{"compound": "hydroxylated anatase TiO₂(001) at a terminal OH coverage of 4.7 nm⁻²", "system": "Cl atom (bonded to Hf) of intact adsorbed HfCl4, adsorption density 0.78 nm⁻²", "method": "r2SCAN+rVV10", "remark": "the real surface's full reconstruction is left out", "chlorine–hafnium bond length [Å]": 2.34, "perpendicular height above the outermost heavy atom of the adsorbate-free substrate [Å]": 3.2}